Crystal & Case & Functional & Work function [eV] \\
\hline
LuLaTe6 & 2D sheet & vdW-DF-C09 & 5.19 \\